[r2SCAN+D3(BJ)-ATM] SrCdSn2O6 in R3, no. 146: mh* (harmonic average over directions) = 2.137 m0, maximum phonon frequency at Γ (simulation cell) = 639.4 cm-1, energy of mixing ΔE_mix (reference states: CdSnO3 and SrSnO3, both in space group R-3) = -1.164 meV per atom